| Crystal | Space group | Case | Functional | Remark | Result |
|---|---|---|---|---|---|
| hydroxylated (0001) surface of wurtzite ZnO with 5.6 bridging OH groups per nm² | - | Cl atom (bonded to Si; accepting an H bond from O) of intact adsorbed SiHCl3, coverage 0.92 per nm² | r²SCAN on r²SCAN+rVV10 geometries | the slab has an unscreened polarization field; at best metastable, as a reacted form is lower; a bond of the surface opens | Bader charge of Cl (ground state) -0.74 e; Bader charge of Cl (with the core hole, counting its charge) 0.01 e; adsorbate's gain of Bader electrons with the core hole (which overstates the charge transfer) 0.16 |
| clean α-Al2O3(0001) | - | Cl atom (in Cl5W; bonded to W, and to Al of the surface; Cl-W 2.53 Å, Cl-surface Al 2.29 Å) of reacted WCl6 (split into Cl5OW (with O from the slab, on Al) and Cl (on Al)), coverage 0.73 per nm² | r²SCAN on r²SCAN+rVV10 geometries | other products may be lower | Bader charge of Cl (ground state) -0.68 e; Bader charge of Cl (with the core hole, counting its charge) 0.01 e; adsorbate's gain of Bader electrons with the core hole (which overstates the charge transfer) 0.16 |
| bare W(110) slab | - | Cl atom (in Cl3Ti; bonded to Ti, and to W of the surface; one of 2 alike) of the adsorbed product of the step TiCl4 → TiCl3* + Cl*, coverage 0.88 per nm² | r²SCAN on r²SCAN+rVV10 geometries | the product may have lower forms | Bader charge of Cl (ground state) -0.62 e; Bader charge of Cl (with the core hole, counting its charge) -0.07 e; adsorbate's gain of Bader electrons with the core hole (which overstates the charge transfer) 0.61; range of the initial-state Cl 2p3/2 shifts over the like atoms (highest less lowest) 0.17 eV |
| CoSi2(111) (bare, Si-Co-Si termination) | - | Cl atom (bonded to Si of the surface) of reacted WOCl4 (split into Cl2OW (on Co and Si), Cl (on Si) and Cl (on Co and Si)), coverage 0.91 per nm² | r²SCAN on r²SCAN+rVV10 geometries | other products may be lower | Bader charge of Cl (ground state) -0.74 e; Bader charge of Cl (with the core hole, counting its charge) -0.04 e; adsorbate's gain of Bader electrons with the core hole (which overstates the charge transfer) 0.49 |
| bare Ta(110) | - | Cl atom (in Cl4Ta; bonded to Ta, and to 2 Ta of the surface; one of 2 alike) of the adsorbed product of the step TaCl5 → TaCl4* + Cl*, coverage 0.81 per nm² | r²SCAN on r²SCAN+rVV10 geometries | the product may have lower forms | Bader charge of Cl (ground state) -0.71 e; Bader charge of Cl (with the core hole, counting its charge) -0.14 e; adsorbate's gain of Bader electrons with the core hole (which overstates the charge transfer) 0.66 |
| excess chlorine atom in a-TiN | - | in one cell, at the highest saddle of the easiest endless path, with nearby atoms Ti 2.23, Ti 2.39, Ti 2.46, Ti 2.54, N 2.55, Ti 2.66, Ti 2.76 Å away | r2SCAN | a learned potential made the glass | Bader charge of Cl -0.75 e; rough partial volume of Cl 26.3 Å³; largest displacement of a host atom (one of N) 1.55 Å |
| hydroxylated (001) face of monoclinic-phase HfO2 bearing 7.6 bridging OH groups per square nanometer | - | Cl atom (bonded to Hf, and to Hf of the surface) of intact adsorbed HfCl4, coverage 0.95 per nm² | r²SCAN on r²SCAN+rVV10 geometries | partly dissociated, with a bond stretched by over 18% | Bader charge of Cl (ground state) -0.68 e; Bader charge of Cl (with the core hole, counting its charge) 0.03 e; adsorbate's gain of Bader electrons with the core hole (which overstates the charge transfer) 0.19 |
| zb-ZnS(110) with one H2S per outermost Zn, 1/3 dissociated into SH + H | - | Cl atom (in Cl4Hf; bonded to Hf, and to Zn of the surface) of reacted HfCl4 (turned into Cl4H2HfS (with H2S from the slab, on S and Zn)), coverage 0.82 per nm² | r²SCAN on r²SCAN+rVV10 geometries | the surface is metastable, as it has a lower form; other products may be lower | Bader charge of Cl (ground state) -0.68 e; Bader charge of Cl (with the core hole, counting its charge) 0.00 e; adsorbate's gain of Bader electrons with the core hole (which overstates the charge transfer) 0.20 |
| hydroxylated monoclinic ZrO2(-111), with 4.5 bridging OH per nm² | - | Cl atom (in ClH2Si; bonded to Si, and to Zr of the surface) of the adsorbed product of the step O-H* + SiH2Cl2 → O-SiH2Cl* + HCl, coverage 0.75 per nm² | r²SCAN on r²SCAN+rVV10 geometries | the product may have lower forms | Bader charge of Cl (ground state) -0.75 e; Bader charge of Cl (with the core hole, counting its charge) 0.00 e; adsorbate's gain of Bader electrons with the core hole (which overstates the charge transfer) 0.23 |
| bare Au(111) | - | Cl atom (in Cl4Mo; bonded to Mo; Cl-Mo 2.25 Å) of the adsorbed product of the step MoCl5 → MoCl4* + Cl*, coverage 0.86 per nm² | r²SCAN on r²SCAN+rVV10 geometries | the real surface's full reconstruction is left out; the product may have lower forms | Bader charge of Cl (ground state) -0.46 e; Bader charge of Cl (with the core hole, counting its charge) 0.04 e; adsorbate's gain of Bader electrons with the core hole (which overstates the charge transfer) 0.84 |
| bare Co(0001) slab | - | Cl atom (in ClHSi; bonded to Si) of reacted SiH3Cl (split into ClH2Si (on Co) and H (on Co)), coverage 1.19 per nm² | r²SCAN on r²SCAN+rVV10 geometries | other products may be lower | Bader charge of Cl (ground state) -0.74 e; Bader charge of Cl (with the core hole, counting its charge) -0.07 e; adsorbate's gain of Bader electrons with the core hole (which overstates the charge transfer) 0.73 |
| α-cristobalite SiO2(101) with 4.9 single silanols per nm² | - | Cl atom (in CH3Cl3W; bonded to W; accepting an H bond from O; one of 3 alike) of the adsorbed product of the step O-WCl4* + AlMe3 → O-WMeCl3* + AlMe2Cl (earlier: WCl5 binds at O-H and loses Cl as HCl), coverage 0.61 per nm² | r²SCAN on r²SCAN+rVV10 geometries | the product may have lower forms | Bader charge of Cl (ground state) -0.57 e; Bader charge of Cl (with the core hole, counting its charge) 0.07 e; adsorbate's gain of Bader electrons with the core hole (which overstates the charge transfer) 0.15; range of the initial-state Cl 2p3/2 shifts over the like atoms (highest less lowest) 0.54 eV |
| clean h-La2O3(0001) surface | - | Cl atom (in Cl3Si; bonded to Si, and to La of the surface; one of 3 alike) of reacted SiCl4 (split into Cl3Si (on La and O) and Cl (on La)), coverage 0.83 per nm² | r²SCAN on r²SCAN+rVV10 geometries | other products may be lower | Bader charge of Cl (ground state) -0.75 e |
| bare Rh(111) slab | - | Cl atom (bonded to 3 Rh of the surface; one of 2 alike) of the adsorbed product of the step WCl4* → WCl3* + Cl* (earlier: WCl5 dissociates at its bond to Cl), coverage 1.01 per nm² | r²SCAN on r²SCAN+rVV10 geometries | the product may have lower forms | Bader charge of Cl (ground state) -0.40 e; Bader charge of Cl (with the core hole, counting its charge) 0.00 e; adsorbate's gain of Bader electrons with the core hole (which overstates the charge transfer) 0.68 |
| GaN(10-10), with one F on each top Ga and one H on each top N | - | Cl atom (bonded to Ga of the surface; accepting an H bond from N) of reacted SiMe3Cl (split into C3H9FSi (with F from the slab, with no bond to the surface) and Cl (on Ga)), coverage 1.01 per nm² | r²SCAN on r²SCAN+rVV10 geometries | other products may be lower | Bader charge of Cl (ground state) -0.59 e; Bader charge of Cl (with the core hole, counting its charge) 0.10 e; adsorbate's gain of Bader electrons with the core hole (which overstates the charge transfer) 0.27 |
| Cl-terminated Si(100)-(2×1) (one Cl per dimer atom) | - | surface Cl atom (bonded to Si, and to Al of the adsorbate; 0.2 Å below the adsorbate-free surface's top heavy atom) beside reacted AlHMe2 (split into CH4AlCl (with Cl from the slab, on Cl) and CH3 (on Si)), coverage 0.85 per nm² | r²SCAN on r²SCAN+rVV10 geometries | other products may be lower | Bader charge of Cl (ground state) -0.79 e; Bader charge of Cl (with the core hole, counting its charge) -0.10 e |
| bare 4H-SiC(11-20) | - | Cl atom (in BCl2; bonded to B, and to Si of the surface) of reacted BCl3 (split into BCl2 (on C and Si) and Cl (on Si)), coverage 0.93 per nm² | r²SCAN on r²SCAN+rVV10 geometries | other products may be lower | Bader charge of Cl (ground state) -0.72 e; Bader charge of Cl (with the core hole, counting its charge) -0.05 e; adsorbate's gain of Bader electrons with the core hole (which overstates the charge transfer) 0.32 |
| β-Si3N4(10-10) with 4.5 NH2 and 4.5 NH per nm² | - | Cl atom (bonded to Zr; one of 2 alike) of intact adsorbed ZrCl4, coverage 0.76 per nm² | r²SCAN on r²SCAN+rVV10 geometries | - | Bader charge of Cl (ground state) -0.61 e; Bader charge of Cl (with the core hole, counting its charge) 0.07 e; adsorbate's gain of Bader electrons with the core hole (which overstates the charge transfer) 0.19 |
| bare InAs (110) substrate | - | Cl atom (bonded to In of the surface) of the adsorbed product of the step TiCl4 → TiCl3* + Cl*, coverage 0.64 per nm² | r²SCAN on r²SCAN+rVV10 geometries | the product may have lower forms | Bader charge of Cl (ground state) -0.63 e; Bader charge of Cl (with the core hole, counting its charge) 0.05 e; adsorbate's gain of Bader electrons with the core hole (which overstates the charge transfer) 0.25 |
| TaB2 | P6/mmm | Cl trapped at a vacancy of Ta, Cl next to 10 B and 2 Ta | r2SCAN | the real crystal is probably full of vacancies, unlike this ideal one | Bader charge of Cl -0.57 e; Bader volume of Cl 13.2 Å³ |